Simulation summary

crystal; space group; case; functional; remark; E_vac − E_CBM [eV]
ordered In0.75Ga0.25Se; Cm; freestanding sheet, N = 2 layers; HSE06+D3(BJ); doubtful; 4.11